DFT results

r²SCAN+rVV10 run on amorphous Si3N4 with 4.3 NH2 and 4.3 NH per nm², etch step (*N)2SiF2 + HF(g) → (*N)SiF3 + *NH (HF breaking the Si-N back bond, with a neighbouring group of the surface as the proton's relay; once the site has reacted with 1 HF; the site also has a dative bond to *NH), at the Si that starts bonded to F at 1.64, F at 1.68, N at 1.86, N at 1.96 and N at 1.97 Å, whose 1.86 Å bond breaks, 1.16 nm² cell (remark: its edge-sharing tetrahedra may be unusually reactive; one patch of a glass that a learned potential made; one site of one small amorphous model; other bonds change too; the surface is metastable, as it has a lower form) finished: length of the new silicon–fluorine bond in the reaction product = 1.58 angstrom, length of the new N-H bond in the product (shorter of two) = 1.02 Å, length of the new N-H bond in the product (longer of two) = 1.02 Å
r²SCAN run on carbon at the Σ5 (210)[001] symmetric tilt grain boundary in bcc molybdenum, most stable site, solute coverage of 1 atom per 0.89 nm² finished: distance from the C solute to the nearest Mo atom = 2.21 angstrom, net atomic charge of the C solute (Bader) = -1.53 e, Voronoi atomic volume of segregated C = 9.8 Å3
HSE06 run on monoclinic HfO2 in P2_1/c, no. 14, Bi atom occupying a Hf lattice site, ground-state structure at each charge state q (remark: not checked against measurements) finished: lowest principal elastic dipole moment at charge +1 and EF = Ev (positive sign: defect expands the lattice) = 0.4 eV, intermediate principal value of the force dipole tensor (elastic dipole, positive for dilation of the crystal) in the +1 charge state, EF at the valence band top = 4.9 eV, P_max(q = +1, EF = E_VBM), largest eigenvalue of the elastic dipole tensor (positive = expansion) = 7.1 eV
optB88-vdW//rev-vdW-DF2 run on NO adsorbed on the Al/Ni-terminated NiAl(110) surface (remark: the same calculation in rev-vdW-DF2 missed its lab check on binding energies) finished: adsorption Gibbs free energy ΔG_ads(T, p) at T = 200 °C and p = 10 Pa, harmonic approximation = -0.85 eV, adsorption Gibbs free energy ΔG_ads(T, p) at T = 300 °C and p = 10 Pa, harmonic approximation = -0.59 eV, adsorption Gibbs free energy ΔG_ads(T, p) at T = 400 °C and p = 10 Pa, harmonic approximation = -0.35 eV